Calculated properties

tungsten(IV) fluoride (space group P-1) by r2SCAN meta-GGA => atomic volume 13.5 Å3/atom
CuHg2GaS4 (space group I-4) by r2SCAN meta-GGA => atomic volume 22.0 Å3/atom
PbWTe<sub>3</sub> (space group P-1) by r2SCAN+rVV10 => atomic volume 29.8 Å3/atom
LiBaCaNbO<sub>5</sub> (space group P4/nmm) by HSE06 hybrid DFT => atomic volume 13.4 Å3/atom
Ta2NbW2Re4 (space group I4/mmm) by r2SCAN meta-GGA => atomic volume 16.0 Å3/atom
BaAg<sub>2</sub>SiTe<sub>4</sub> (space group I-42m) by r2SCAN meta-GGA => atomic volume 32.3 Å3/atom
Ta7C6 (space group I4/mmm) by r2SCAN meta-GGA => atomic volume 11.8 Å3/atom
SrMgBe4N4 (space group P4/mcc) by HSE06 hybrid DFT => atomic volume 12.3 Å3/atom
Y<sub>8</sub>Al<sub>16</sub>PN<sub>23</sub> (space group Pm) by r2SCANh => atomic volume 12.7 Å3/atom
Sc6ReN8 (space group Fm-3m) by r2SCAN meta-GGA => atomic volume 11.7 Å3/atom
Ag2MgO2 (space group P-3m1) by r2SCAN meta-GGA => atomic volume 13.6 Å3/atom
Ir<sub>7</sub>Si<sub>17</sub> (space group Fm-3m) by r2SCAN meta-GGA => atomic volume 15.4 Å3/atom
Al<sub>8</sub>OsW<sub>11</sub>O<sub>48</sub> (space group P1) by r2SCAN0 => atomic volume 15.1 Å3/atom
Be<sub>3</sub>BN<sub>3</sub> (space group P6<sub>3</sub>mc) by r2SCAN meta-GGA => atomic volume 6.5 Å3/atom
tungsten bronze BNN (space group P4bm) by HSE06 hybrid DFT => atomic volume 13.6 Å3/atom
BaPtBi (space group F-43m) by r2SCAN+rVV10 => atomic volume 30.9 Å3/atom
Zr<sub>3</sub>SiB<sub>5</sub> (space group P-3m1) by r2SCAN meta-GGA => atomic volume 11.6 Å3/atom
RuIr<sub>2</sub>B<sub>2</sub> (space group P6<sub>3</sub>/mmc) by r2SCAN meta-GGA => atomic volume 11.2 Å3/atom
Al<sub>3</sub>SbTe<sub>3</sub> (space group Pmn2<sub>1</sub>) by r2SCAN+rVV10 => atomic volume 31.0 Å3/atom
Lu<sub>5</sub>Co<sub>6</sub>Ni<sub>5</sub> (space group R-3m) by r2SCAN meta-GGA => atomic volume 14.3 Å3/atom
Ti17S20 (space group R3m) by r2SCAN meta-GGA => atomic volume 16.0 Å3/atom
Ni<sub>4</sub>Zn<sub>3</sub>Ge (space group C2/m) by r2SCAN meta-GGA => atomic volume 11.7 Å3/atom
La<sub>2</sub>Rh<sub>2</sub>In (space group P4/mbm) by r2SCAN meta-GGA => atomic volume 23.4 Å3/atom
Ga2SiTe (space group P-4m2) by DFT (PBEsol) => atomic volume 25.4 Å3/atom